Within rev-vdW-DF2, Ni(dmap)2 adsorbed on Ni/Si-terminated NiSi(111) precovered with 5.2 Cl per nm² (1.54 nm² cell, dmap: 1-dimethylamino-2-propoxide) (remark: the layer rearranges into a higher form than its reference, and a lower one may exist; the search may have missed a lower arrangement of the layer) is found to have a shortest bond from adsorbate Ni to surface Si of 2.17 Å, a shortest bond from adsorbate Ni to surface Ni of 2.71 Å, a shortest bond from adsorbate O to surface Si of 1.70 Å, a longest C-C bond length within the adsorbate of 1.54 Å, a longest C-O bond length within the adsorbate of 1.48 Å and a Ni-N bond length within the adsorbate of 2.11 Å. Within rev-vdW-DF2, Ni adatom on Si-terminated NiSi$_2$(111) at an Si precoverage of 10.4 nm⁻² (1.15 nm² cell) is found to have a shortest bond from adsorbate Ni to surface Si of 2.32 Å.